[r2SCAN] GaCaGe (P63/mmc): average interband ε₂ between 800 and 2500 nm = 11
[r2SCAN] Ta3CS3 (P21/m): average interband ε₂ between 800 and 2500 nm = 14
[r2SCAN] Al3RhNb2 (P63/mmc): average interband ε₂ between 800 and 2500 nm = 42
[r2SCAN] TaHf3N2 (Cmcm): average interband ε₂ between 800 and 2500 nm = 22
[r2SCAN] Ta7Ir6 (R-3m): average interband ε₂ between 800 and 2500 nm = 53
[r2SCAN] Pt2Co (I4/mmm): average interband ε₂ between 800 and 2500 nm = 53
[r2SCAN] Cr5W (Cmmm): average interband ε₂ between 800 and 2500 nm = 16
[r2SCAN] Sn2AuAgSr (I-4m2): average interband ε₂ between 800 and 2500 nm = 12